According to rev-vdW-DF2, cyclo[C(C(CH2)(CH3))CHCHC(CH3)CHCH] adsorbed on Ru(10-11) (remark: this method missed its lab check) has an adsorbate binding energy (negative = attractive) of -4.19 eV and an E_f (vs. CH₄(g), H₂(g)) of 5.77 eV.
According to ωB97M-V//r2SCAN+rVV10, MoO₂Cl₂ adsorbed on amorphous HfO₂ (F: 6.7 nm⁻²) (coverage 0.84 per nm², intact) (remark: not checked against measurements; one small patch, and a learned potential made the glass; the surface is metastable, as it has a lower form; at best metastable, as a reacted form is lower in r2SCAN+rVV10) has an electronic adsorption energy ΔE_ads, exothermic negative of -1.29 eV.
At the HSE level, In-doped wurtzite Ga₀.₇₅Sc₀.₂₅N with In on 2.08% of cation sites (stress-free, one quasi-random Ga35Sc12InN48 cell, single domain) (remark: the same calculation in r2SCAN+rVV10 missed its lab check) shows a piezoelectric charge constant d33 of 8.2 pm/V, a piezoelectric charge constant d31 of -3.3 pm/V, a piezoelectric charge constant d15 of -3.2 pm/V and a d33,f (clamped film, along c) of 5.31 pm/V.
According to optB88-vdW//rev-vdW-DF2, CH3CHC(O)CHCHC adsorbed on Rh(211) (remark: the same calculation in rev-vdW-DF2 missed its lab check) has a ΔEf (vs. CH₄(g), H₂O(g), H₂(g)) of 5.03 eV.
At the rev-vdW-DF2 on r2SCAN+rVV10 geometries level, one CO2 molecule in borophosphosilicate glass with three B and two P to 14 Si (modelled as Si28B6P4O75) (at one cell's bottleneck, in a ring of 4 Si, 1 B, 2 P and 7 O atoms, centred 1.7 Å from the nearest atom of the undisturbed glass, closest contact C to O 2.40 Å) (remark: not checked against measurements; the glass is a bond-switching model) shows an Ea for permeation (highest transition state on the easiest route through the glass vs. the free gas) of 1.53 eV and an ETS − E_min for diffusion (TS: highest point of the easiest path through the glass, min: lowest-energy site) of 1.83 eV.
At the transition-state theory on HSE06-D3(BJ)//r2SCAN+rVV10 level, the reaction Si-H* + SiMe3(NMe2) → Si-NMe2* + SiHMe3 (SiMe3(NMe2) = (dimethylamino)trimethylsilane) on Si(110) covered by a monolayer of hydrogen (one atom bound to each uppermost Si) (1.25 nm² cell, gas at 10 Pa) (remark: r2SCAN+rVV10 missed its lab check on sticking probabilities; with estimated vibrations) shows a log10 of the rate constant from the adsorbed state in s⁻¹ at 250 °C of -12.7.
According to ωB97X-D3(BJ), gaseous BH2(NCO)⁻ (doublet, anion of: (isocyanato)borane) has a Hirshfeld partial charge on boron of -0.23 e, a charge on each hydrogen atom by Hirshfeld partitioning of -0.14 e, a Hirshfeld charge on the isocyanato ligand of -0.49 e, an integrated spin density on the B atom (Hirshfeld partitioning) of 0.66, a Hirshfeld Nα − Nβ for each H atom of 0.06 and a Hirshfeld spin population on the isocyanato ligand of 0.23.
At the r2SCAN+rVV10 level, the etch step (*O)2SiF2 + NH3(g) → (*O)SiF2(NH2) + *OH (NH3 breaking the Si-O back bond; once the site has reacted with 1 HF) on OH-terminated amorphous SiO₂ (4.1 OH nm⁻²) (at the Si that starts bonded to F at 1.57, F at 1.58, O at 1.59 and O at 1.61 Å, whose 1.59 Å bond breaks, 1.45 nm² cell) (remark: one patch of a glass that a learned potential made; one site of one small amorphous model; other bonds change too; the surface is metastable, as it has a lower form; charges from the smooth valence density) shows a sum of the Bader charges of the atoms from the gas phase (products adsorbed) of -0.03 e.
According to r2SCAN+rVV10, Sn adatom on a free-standing 1H-WS₂ monolayer with two neighbouring V_S2 column vacancies, top and bottom S missing in each (where it lands) (remark: this method missed its lab check) has an atom-to-midplane distance of the sheet of 2.39 Å.
According to transition-state theory on rev-vdW-DF2//r2SCAN+rVV10, the reaction PhCOOH → C7H5O2* + H* (by O-H scission; PhCOOH = benzoic acid) on clean (111) surface of copper (0.88 nm² cell, gas at 10 Pa) (remark: this method missed its lab check on sticking probabilities; assumes that the H is carried off) has a log10 of the net turnover frequency in s⁻¹ at 150 °C, neglecting competing reactions of -0.2, a log10 of the net turnover frequency in s⁻¹ at 250 °C, neglecting competing reactions of -0.3, a log10 of the net turnover frequency in s⁻¹ at 350 °C, neglecting competing reactions of -0.3 and a log10 of the net turnover frequency in s⁻¹ at 450 °C, neglecting competing reactions of -0.2.
According to ωB97M(2)//PBE0-D3(BJ), the gas-phase reaction PMe2(NEtMe) → PMe2 + NEtMe (remark: not checked against measurements) has an enthalpy of bond dissociation at 298 K of 297.8 kJ mol⁻¹.
At the PBEsol on rescaled r2SCAN geometries level, a free-standing 0.45 nm thick (112) film of NbAs [I41md] (4 atomic layers, unlike faces with the top one Nb-terminated) (remark: this method missed its lab check on elements' work functions; counted from a Fermi level inside its gap) shows an average work function of the top and bottom surfaces of 4.62 eV.